trigonal HfTiN (P3m1) by r²SCAN => theoretical band gap 0.00 eV
monoclinic Y$_{4}$NiPd$_{3}$Si$_{2}$ (Cm) by PBEsol => volume 19.0 Å³/atom
tetragonal MnNi$_{3}$Sn$_{8}$ (P422) by BEEF-vdW => net magnetic moment 0.25 μB/atom
BaLaAuTe3 (Cmcm), neutral Au vacancy, 36-atom cell, from the pure elements by r2SCAN+D3(BJ) => formation energy 0.85 eV
orthorhombic BaY$_{2}$O$_{4}$ (Cmcm), neutral Y vacancy (V$_{\mathrm{Y}}$), 28-atom cell, from the pure elements by SevenNet-0 (machine-learned potential) => formation energy 11.74 eV
hexagonal MgRuAs (P$\bar{6}$2m), (10$\bar{1}$0) slab, 5.8 Å film by HSE06 (remark: doubtful: it includes the strain energy of another functional's geometry) => surface energy 1.57 J/m2
cubic TaIrCo$_{4}$ (F$\bar{4}$3m), neutral Ir vacancy (V$_{\mathrm{Ir}}$), 24-atom cell, from the pure elements by r²SCAN => formation energy 3.40 eV
tetragonal FePt$_{2}$ (I4$_{1}$/amd), (001) slab, 5.7 Å film by PBEsol (remark: doubtful) => spin polarisation near the Fermi level -29.41 %
Fe6Co (R-3m), (0001) surface, 5.7 Å film by HSE06 (remark: doubtful) => work function 3.47 eV
tetragonal InBi (P4/nmm), (100) slab, 4.9 Å film by PBEsol => mean distance to the nearest neighbour 3.167 Å, distance between the film's outermost nuclei 2.645 Å, shortest distance between two atoms 3.167 Å
tetragonal TiRh$_{5}$Zn$_{2}$ (I4/mmm), (100) slab, 5.9 Å film by PBEsol => theoretical band gap 0.00 eV
hexagonal CrIr$_{2}$ (P$\bar{6}$2m), (10$\bar{1}$0) slab, 6.2 Å film by PBEsol+SOC => net magnetic moment 0.42 μB/atom